Simulation summary

When Mo2W2PdPt7 [Pmm2] is calculated with LDA (remark: doubtful: it includes the strain energy of another functional's geometry), the mixing enthalpy with respect to Pmmn MoWPt₄ and Pmmn MoWPd₄ is -4.908 meV/atom.